Simulation summary

With HSE06 on r2SCAN geometries, we obtain for an O vacancy (charge +1; the missing O was bonded to 1 In and 3 Zn; nearest metals In at 1.9 Å, Zn at 2.0 Å, Zn at 2.1 Å, Zn at 2.3 Å and Zn at 3.4 Å) in a-In-Zn-O (cation ratio In:Zn = 1:3) (remark: not checked against measurements; a learned potential made the glass; it may ionize in a larger cell; this form is never the stable one in HSE06) a standard deviation σ of the entire In, Ga and H hyperfine pattern in ESR of 353.6 mT, a root-mean-square width of the entire electron spin resonance spectrum arising from indium, gallium and hydrogen hyperfine interactions (neglecting the nucleus that broadens it most) of 14.8 mT and a normalized participation ratio of the spin density (~150-atom cell) of 0.049.